First-principles data

Within r²SCAN on HSE06 geometries, a native oxygen interstitial complexed with a native oxygen interstitial in alpha-quartz SiO2 (P3221) (charge state 0, total spin 1, approximate point group C1) is found to have a net spin on all the O atoms of 2.00 electrons and a net spin on all the Si atoms of 0.00 electrons.
A vacant oxygen site in cubic Y2O3 (+1 charge state, S = 1/2, symmetry close to C1) was studied in PBEsol on HSE06 geometries, where its net spin on all the O atoms equals 0.28 electrons and its net spin on all the Y atoms equals 0.72 electrons.
Within r²SCAN on HSE06 geometries, a native oxygen interstitial in monoclinic ZrO2 (-1 charge state, S = 1/2, symmetry close to C1) (remark: this charge is never the stable one) is found to have a net spin on all the O atoms of 1.04 electrons and a net spin on all the Zr atoms of -0.04 electrons.